{"formula": "PtCoBaO4", "sg": "P1", "xc": "r2SCAN+U", "formation energy from the elements [eV/atom]": -1.6}
{"formula": "Ru4As3", "sg": "Pnma", "xc": "r2SCAN", "formation energy from the elements [eV/atom]": -0.2}
{"formula": "Ba3Os4O12", "sg": "Im-3m", "xc": "r2SCAN", "formation energy from the elements [eV/atom]": -1.7}
{"formula": "V2La2Ge3", "sg": "Cmcm", "xc": "r2SCAN", "formation energy from the elements [eV/atom]": -0.6}
{"formula": "ScAu2Al", "sg": "Fm-3m", "xc": "r2SCAN", "formation energy from the elements [eV/atom]": -0.7}
{"formula": "YAlAs2", "sg": "Pmn21", "xc": "r2SCAN+rVV10", "formation energy from the elements [eV/atom]": -1.2}
{"formula": "Hf2Cu2O5", "sg": "P-1", "xc": "r2SCAN", "formation energy from the elements [eV/atom]": -2.5}
{"formula": "ScPmSiO5", "sg": "P21/c", "xc": "r2SCAN+rVV10", "formation energy from the elements [eV/atom]": -3.6}